DFT results

PtAgCuNi (Pmmm) by DFT-PBE → average volume per atom 14.0 A^3/atom